First-principles data

ZrN (I4/mmm), under -3% of biaxial strain in the (001) plane; PBE; density of states within about 0.4 eV of the Fermi level: 0.314 states/eV per atom
ordered NaBiSe1.5S0.5 (Imm2, orthorhombic); LDA (remark: doubtful: the cell and its end members may not have kept one structure); energy of mixing from NaBiS2 and NaBiSe2 in the I41/amd structure: 7.768 meV/atom